First-principles data

## Sn15VTe16 (Im-3m), (411) surface
r2SCAN+rVV10 results
surface energy: 0.4 J/m²

## NaBiS2 (R-3m, no. 166)
r2SCAN+rVV10 results
shear modulus: 30 GPa
Young's modulus: 73 GPa

## MnGa2Se4 (I-4), gap: HSE06, wavelength: 589, thickness: 500
r2SCAN with independent particles and HSE06's gap results
absorption coefficient at 589 nm: 0.00 per μm
limiting solar efficiency of a film 500 nm thick: 7.6 %
electronic permittivity by independent particles: 6.31

## Lu3SbO7 (Cmcm), (011) surface
r²SCAN results
ionization energy: 6.2 eV

## LaPr7Nb8O32 (C2, no. 5)
r²SCAN results
formation energy: -3.4 eV per atom

## (010) BiVO4 surface (Pbcn, no. 60)
r²SCAN results
surface energy: 0.3 J/m²

## verbeekite (PdSe2), Ag_i
a hydrogen-like model (on r2SCAN's band mass) results
remark: a hydrogen-like estimate
defect's donor level, below the conduction-band bottom: 0.01 eV
defect's deepest level, from the nearer band edge: 0.01 eV

## CsMg2P3O10 (Pbcn)
r²SCAN results
density: 3.04 g/cm³
energy above competing phases: -7 meV/atom
cohesive energy: 5.35 eV/atom

## γ-orthorhombic B, Li_B
the study of a defect (r2SCAN, against HSE06's band edges) results
defect's formation energy in mid-gap, under the growth that favours it: 2.68 eV

## NaSn3Se4 (I4/mmm, no. 139)
r2SCAN+rVV10 results
remark: 48% if the elements aren't told apart
share of the equilibrium shape on its main form of face: 40 %

## GdCd2Sn (P4/mmm, no. 123)
r²SCAN results
magnetic moment: 0.0 μB per atom

## (01-15) InGeO2 surface (R-3m, no. 166)
r²SCAN results
surface energy: 0.3 J/m²

## Ni5Ge (Cmme, no. 67)
r²SCAN results
formation energy: -0.1 eV per atom

## Cu15ZnAl4 (P4/mmm), (115) surface
r²SCAN results
work function: 4.9 eV

## Ba8AuBi5 (I-4)
r2SCAN+rVV10 results
density: 6.65 g/cm³
energy above competing phases: 11 meV/atom
cohesive energy: 3.60 eV/atom

## cotunnite-type SnCl2 (Pnma), interstitial H
r2SCAN+rVV10, against HSE06's band edges results
defect's deepest level, from the nearer band edge: 1.81 eV
defect's donor level, below the conduction-band bottom: 1.81 eV
defect's acceptor level, above the valence-band top: 2.09 eV
formation energy of interstitial H⁺ at the valence-band top: -0.38 eV

## Sc5SnTe5 (C2/m)
r²SCAN results
volume: 28 Å³ per atom

## Ag16Hg7FeSn8Se32 (Cm)
r2SCAN+rVV10 results
formation energy: -0.3 eV per atom

## PtAl7W12O48 (P1, no. 1)
HSE06 results
calculated band gap: 2.5 eV

## spinel MnGa2O4
r2SCAN+rVV10 results
bulk modulus: 190 GPa

## SbTe (P-3m1)
r2SCAN+D4 results
density: 6.34 g/cm³
energy above competing phases: 3 meV/atom
states at Fermi level: 0.02 per eV per atom

## (011) Sn7WO16 surface (Immm, no. 71)
r²SCAN results
surface energy: 1.0 J/m²

## ZrTa2C2 (R-3m, no. 166)
r²SCAN results
density: 11.73 g/cm³
cohesive energy: 8.20 eV/atom
states at Fermi level: 0.187 per eV per atom

## karrooite (MgTi2O5) (Cmcm, no. 63)
r²SCAN results
mean surface energy of the equilibrium shape: 0.894 J/m²
share of the equilibrium shape on its main form of face: 51 %
flatness of the equilibrium shape: 1
elongation of the equilibrium shape: 1.14
sphericity of the equilibrium shape: 0.86
formation energy of a 5 nm particle: -3.186 eV per atom

## Ti5NbC4 (C2/m, no. 12), B_i
r²SCAN results
binding energy of one added B atom: 1.35 eV
volume that one added B atom takes up: 4.9 Å³
change of the cell's net moment with one B atom added: -2.8 μB

## CrNbS5 (P2_1/m, no. 11)
r2SCAN+rVV10 results
remark: the magnetic order is undecided
largest atomic moment: 2.58 μB
magnetisation: 0.24 T
size of the spin polarisation at Fermi level: 54 %
lead of parallel spins over the best other order: 1 meV per magnetic atom

## LaRhSi3 (I4mm)
r²SCAN results
bulk modulus: 122 GPa

## K3AuGe4 (Pmmn, no. 59)
r²SCAN results
formation energy: -0.3 eV per atom

## Na2PdSe2 (Cmc2_1, no. 36)
HSE06+D3 results
formation energy: -1.0 eV per atom

## CoGa4Al (I4/mcm, no. 140)
r²SCAN results
density: 6.59 g/cm³
energy above competing phases: 39 meV/atom
cohesive energy: 3.42 eV/atom
states at Fermi level: 0.39 per eV per atom

## BiTeSe (C2/m), (20-1) surface
the study of adsorption in HSE06 (starting from r2SCAN's structures) results
adsorption energy of CO by HSE06: -0.09 eV

## (001) Pb3SnTe4 surface (P4/mmm, no. 123)
HSE06, as a correction to r2SCAN+rVV10 results
ionisation energy by HSE06: 4.01 eV
electron affinity by HSE06: 3.51 eV